First-principles data

[a mean-field microkinetic model on rev-vdW-DF2 (worse than guessing on published processes)] Rh(EtCp)(CO)2/(CH3)3CNH2 thermal ALD process for Rh on Rh(111), doses: 10 Pa for 2 s then 100 Pa for 10 s, with 5 s purges (remark: this model missed its lab check; the model has no sink for the precursor's carbon, so any that stays limits growth; no growth of Rh, with solid C favoured; that may be false, as this functional puts deposition too far uphill): net Rh deposition per ALD cycle at 100 °C = 0.00 atoms/nm², net Rh deposition per ALD cycle at 200 °C = 0.053 atoms/nm², net Rh deposition per ALD cycle at 300 °C = 0.15 atoms/nm², net Rh deposition per ALD cycle at 400 °C = 0.15 atoms/nm²